First-principles data

Compound & Space group & Method & Remark & Curie-Weiss temperature θ_CW [K] \\
\hline
BaNiPdO4 & Imma & r2SCAN+U & - & 7.9 \\
Sr7Re4O19 & C2/m & r²SCAN & With all its spins parallel, the crystal lies 29 meV per spin above this order in r2SCAN, which is far more than in the model. So its spins don't follow the model, and none of these values can be relied on & 357 \\
K3HgF6 & P2_1/c & r²SCAN & - & 0.080 \\
CoCr3(PO4)4 & Pm & r2SCAN+U & - & -108 \\
CsFeBr4 & Pnma & r2SCAN+U+rVV10 & - & -66 \\
Cu6SnO8 & Fm-3m & r²SCAN & - & -214 \\
Rb2Co3S4 & Ibam & r²SCAN & - & -670 \\
CsFeCl4 (cesium tetrachloroferrate(III)) & Pnma & r2SCAN+U+rVV10 & - & -34 \\
Ag5PtCl12 & P-1 & r2SCAN+rVV10 & - & 70 \\
LaMg2MnN4 & Pmn2_1 & r²SCAN & - & 26 \\
Ba3Cr2MoO9 & P63/mmc & r²SCAN & - & -408 \\
Gd2O2(CO3) & Cmcm & r²SCAN & - & -15 \\
Cs2KCoF6 & Immm & r2SCAN+U & - & -1.3 \\
Cs3KTc2O8 & C2/m & r²SCAN & - & 1.9 \\
NaSrCrO4 & P2_1/m & r2SCAN+U & - & 4.4 \\
Ra2MoF8 & C2/m & r2SCAN+U & - & -0.56 \\